Task: estimate the r2SCAN result for a Cr substitutional (Cr_{C}) in cubic diamond (carbon) (charge +1, 1 unpaired electron) (remark: rough, as its electronic state depends on the k-points).
Answer: distance of the chromium atom from its nominal lattice position 0.02 angstrom